DFT results

Crystal; System; Functional; Remark; (+/0) CTL below the CBM [eV]; (0/-) CTL below the CBM [eV]; (+/0) CTL above the VBM [eV]; (0/-) CTL above the VBM [eV]
O-site N dopant in amorphous InGaZnO (In/Ga/Zn = 2/1/2); threefold O site in the pristine host, with Ga at 1.90 Å and In at 2.04 and 2.11 Å; r²SCAN; "a learned potential made the glass; not checked against measurements, and a related check on crystals missed; a single hole may be bound too weakly; one site in one model"; 0.65; 0.86; 0.46; 0.25